Q: What does r2SCAN meta-GGA give for the HgScRbBr₆ (112̄0) surface in P312, #149 (14.1 Å thick film)?
A: The ionization potential is 7.23 eV.